Simulation summary

We ran DFT (PBE) on CdCu3O4 [Pm] and found that its density of states at the Fermi level is 0.661 states/eV per atom.

We ran PBE+D3(BJ) on In2AlTe2S2 [P3m1] (at 3 GPa) and found that its density of states at the Fermi level is 0.452 states/eV per atom.

We ran DFT (PBE) on Ba₂SbVO₆ [Pm] and found that its density of states at the Fermi level is 0.192 states/eV per atom, its spin polarisation near the Fermi level is 74.99 % and its largest spin moment on one atom is 0.572 μB.

We ran r2SCAN meta-GGA on HfSiCSn [P3m1] (at the lattice parameters of GeSiCSn) and found that its density of states at the Fermi level is 0.498 states/eV per atom.

When SnCuO₂ [P4mm] is calculated with DFT-LDA, the density of states at the Fermi level is 0.312 states/eV per atom, the mean Fermi velocity is 4.108 10⁵ m/s, the shear modulus (Hill average) is 15.03 GPa, the Young's modulus (Hill average) is 40.09 GPa, the elastic constant C11 is 152.3 GPa and the elastic constant C12 is 100.7 GPa.

When Mn₃Pt [P6₃/mmc] (under uniaxial strain of +3% in the [1-100] direction) is calculated with r2SCAN meta-GGA, the density of states at the Fermi level is 0.452 states/eV per atom.

When HfMoSe₄ [P-6m2] (under 6 GPa) is calculated with DFT (PBE), the density of states at the Fermi level is 0.228 states/eV per atom.

We ran r2SCAN meta-GGA on PtTi₃GeSi₃ [Pm] (at the lattice parameters of PtNi₃GeSi₃) and found that its density of states at the Fermi level is 0.706 states/eV per atom.

We ran DFT-LDA on BaPbO₂S [P4/mmm] (under 10 GPa) and found that its density of states at the Fermi level is 0.228 states/eV per atom.

When CsRbFe₄As₄ [Cmmm] (biaxially strained by -2.4% in the (100) plane) is calculated with DFT (PBEsol), the density of states at the Fermi level is 0.888 states/eV per atom, the spin polarisation near the Fermi level is -68.52 % and the largest spin moment on one atom is 0.903 μB.

When Nb₂S₅ [P2/m] is calculated with DFT-LDA, the density of states at the Fermi level is 0.732 states/eV per atom.

We ran WC on WC-type NbN and found that its density of states at the Fermi level is 0.113 states/eV per atom.

When InGaNAs [P3m1] (under uniaxial strain of +2.4% in the [1-100] direction) is calculated with AM05, the density of states at the Fermi level is 0.303 states/eV per atom, the energy relative to the unstrained cell is 0.905 meV/atom and the uniaxial stress, positive in tension is 0.627 GPa.

We ran revPBE on Ti [Im-3m] and found that its density of states at the Fermi level is 2.289 states/eV per atom and its mean Fermi velocity is 2.906 10⁵ m/s.

When Ir2TlPb2 [P-3m1] is calculated with RPBE, the density of states at the Fermi level is 0.330 states/eV per atom.

When InAlSn₄C₂ [P-6m2] is calculated with vdW-DF2, the density of states at the Fermi level is 0.333 states/eV per atom.